{"formula": "α-cristobalite SiO2(101) with 4.9 single silanols per nm²", "case": "band of the bend of OH bonded to Si (the lower in wavenumber of 2 such; one mode per cell) at the reacting site after the step O-HfI3* + H2S → O-HfI2(SH)* + HI (earlier: HfI4 binds at O-H and loses I as HI), 1.6 nm² cell", "xc": "r²SCAN+rVV10", "remark": "such values missed their lab check in r2SCAN+rVV10; the product may have lower forms", "harmonic wavenumber [cm^-1]": 866}